CCSD(T)//ωB97X-D3(BJ) predicts that vapor-phase GeO(OH) splitting into neutral GeO and OH fragments (remark: not checked against measurements) has a bond strength (BDE, 0 K) of 1.53 eV.